Computed values

Crystal & Space group & Functional & Formation energy [eV atom⁻¹] \\
\hline
monoclinic Y$_2$Ta$_4$Co$_3$C$_3$ & #15 & r²SCAN & -0.43 \\
cubic ScAuZn$_2$ & #225 & r²SCAN & -0.48 \\
monoclinic Au$_2$GeBr$_6$ & #15 & r²SCAN+rVV10 & -0.36 \\
La2Ni4Sn3Sb & P-4m2 & r²SCAN & -0.59 \\
tetragonal Cu$_2$InGa$_3$ & #115 & r²SCAN & -0.06 \\
ScPd9Ga2 & P4/mmm & r²SCAN & -0.60 \\
monoclinic C$_{15}$H$_{15}$BrO$_3$ & #4 & r²SCAN+rVV10 & -0.20 \\
K2CrZr2S6 & C2/m & r²SCAN & -1.62 \\
tetragonal NbNi$_5$Zn$_4$ & #123 & r²SCAN & -0.24 \\
trigonal CoCu & #164 & r²SCAN & 0.05 \\
tetragonal Y$_2$RuAu & #123 & r²SCAN & -0.60 \\
monoclinic CoW(PO$_4$)$_2$ & #11 & r²SCAN+U & -2.15 \\
tetragonal Sr$_2$Rh$_4$CuSn$_3$ & #115 & r²SCAN & -0.55 \\
orthorhombic BaSr$_2$Ga$_2$Ge$_2$ & #71 & r²SCAN & -0.69 \\
rhombohedral Mg$_3$Ag$_2$Zn$_7$ & #166 & r²SCAN & -0.12 \\
hexagonal ScCo$_3$GeC & #191 & r²SCAN & -0.29 \\